Calculated properties

## TaNbO4I2 (P21/m)
HSE06 results
theoretical smallest direct band-gap energy Eg,dir: 1.84 eV

## KNaAu2O4 (P2/m)
HSE06 results
theoretical smallest direct band-gap energy Eg,dir: 3.39 eV

## zuktamrurite (FeP2)
r2SCAN results
theoretical smallest direct band-gap energy Eg,dir: 0.90 eV

## K2PtBr6 (P2_1/c)
HSE06 results
theoretical smallest direct band-gap energy Eg,dir: 2.35 eV

## UO2F2 (R-3m)
r2SCAN results
theoretical smallest direct band-gap energy Eg,dir: 2.73 eV

## ZnFe3O2(PO4)2 (P2_1/m)
r2SCAN+U results
theoretical smallest direct band-gap energy Eg,dir: 1.42 eV

## CsPdCl3 (Pm-3m)
HSE06 results
theoretical smallest direct band-gap energy Eg,dir: 2.16 eV

## ZnS (Pmn2_1)
HSE06 results
theoretical smallest direct band-gap energy Eg,dir: 3.46 eV
experiment: ZnS (β, F-43m): band gap 3.6 eV (0 K)